GdCoB4 (space group Pbam) was studied in r2SCAN, where its average volume of gadolinium atoms by Bader partitioning equals 13.8 Å3, its average volume of cobalt atoms by Bader partitioning equals 10.1 Å3 and its average volume of boron atoms by Bader partitioning equals 8.5 Å3.

Within r2SCAN, Co2NiP (space group I-4) is found to have an average volume of cobalt atoms by Bader partitioning of 10.1 Å3, an average volume of nickel atoms by Bader partitioning of 10.4 Å3 and an average volume of phosphorus atoms by Bader partitioning of 12.2 Å3.